Calculated properties

| Formula | Case | Method | Remark | Formation energy (against Ir(cod)Cp(g)) [eV] |
|---|---|---|---|---|
| Ir(cod)Cp adsorbed on Ir(111) precovered with 1.2 (Cp) per nm² | 1.61 nm² cell, cod: 1,5-cyclooctadiene | optB88-vdW//rev-vdW-DF2 | the same calculation in rev-vdW-DF2 missed its lab check on clean surfaces | -1.26 |